First-principles data

| Compound | Symmetry | Method | Result |
|---|---|---|---|
| Mg-based ZIF bearing F at ring positions 2, 4 and 5 | - | PBE-D3 | refractive index 1.257; static dielectric constant ε_s 1.87; theoretical density 1.03 g/cc |
| Sr2SiSe4 | P21 | r2SCAN, of the electrons alone, at long wavelengths | refractive index 2.252; birefringence 0.014 |
| ZIF (M = Zn, 2-position = Br, 4,5-positions = Cl) | - | PBE-D4 | refractive index 1.506; static dielectric constant ε_s 2.58; largest pore cavity diameter d_LCD 9.06 angstrom |
| Zn ZIF with Br at position 2 and H at 4 and 5 | - | PBE-D3 | refractive index 1.385; static dielectric constant ε_s 2.17; theoretical density 1.42 g/cc |
| ZIF (M = Zn, 2-position = Cl, 4,5-positions = N) | - | PBE-D4 | refractive index 1.300; static dielectric constant ε_s 2.10; theoretical density 1.08 g/cc |
| double perovskite barium lutetium tantalate | - | r2SCAN, of the electrons alone, at long wavelengths | refractive index 2.085; birefringence 0.000 |
| ZIF (M = Be, 2-position = H, 4,5-positions = Cl) | - | PBE perturbation theory | refractive index 1.511 |
| SiGeO4-LAU (2 CF2 bridges) | - | PBE-D4 | refractive index 1.525; static dielectric constant ε_s 4.21; theoretical density 2.59 g/cc |
| Bi2Hg5Si4F36 | P-3 | r2SCAN, of the electrons alone, at long wavelengths | refractive index 1.575; birefringence 0.004 |
| ZIF (M = Zn, 2-position = Cl, 4,5-positions = H) | - | PBE perturbation theory | refractive index 1.356 |
| Cd-based ZIF bearing F at ring positions 2, 4 and 5 | - | The DFT code (rVV10) | refractive index 1.260; static dielectric constant ε_s 2.00; theoretical density 1.16 g/cc |
| ATO-type SiO2 containing 5 bridging CH2 groups | - | PBE-D3 | refractive index 1.538; static dielectric constant ε_s 3.90; theoretical density 1.92 g/cc |